{"compound": "thermal ALD of PtSi on Si-terminated PtSi(011) (axes b < a < c) from Pt(CH3)2(cod), then Si2Cl6, then H2", "system": "doses: 10 Pa for 2 s then 100 Pa for 10 s then 100 Pa for 10 s, with 5 s purges, cod: 1,5-cyclooctadiene", "method": "a mean-field microkinetic model on optB88-vdW//rev-vdW-DF2 (worse than guessing on published processes)", "remark": "this model missed its lab check; growth from the precursor alone may be false; the model has no sink for the precursor's carbon, so any that stays limits growth; some by-products' volatility is assumed; no growth of PtSi, with solid SiC favoured; that may be false, as this functional puts deposition too far uphill", "net areal density of Pt atoms added per cycle at 100 °C [atoms/nm²]": 0.00, "net areal density of Si atoms added per cycle at 100 °C [atoms/nm²]": 0.00, "net areal density of Pt atoms added per cycle at 400 °C [atoms/nm²]": 0.00, "net areal density of Si atoms added per cycle at 400 °C [atoms/nm²]": 0.00}